DFT results

[r2SCAN0] In2Ga3AlNP5 (Cm): enthalpy of mixing ΔH_mix from the Cm end members In5AlNP5 and Ga5AlNP5 = -12.37 meV per atom
[HSE] InGa4AlNP5 (Cm, monoclinic) (remark: doubtful: it includes the strain energy of another functional's geometry): enthalpy of mixing ΔH_mix from the Cm end members In5AlNP5 and Ga5AlNP5 = -40.14 meV per atom